Task: estimate the r2SCAN result for orthorhombic ZnY6Si2 (space group Immm).
Answer: mean interband ε″ (800–2500 nm) 32

Task: estimate the r2SCAN result for orthorhombic SrGe (space group Cmcm).
Answer: mean interband ε″ (800–2500 nm) 6.7